intermetallic Ru4CuRh3Co6 (Pm) | GGA-PBEsol | atomic volume 12.3 Å^3/atom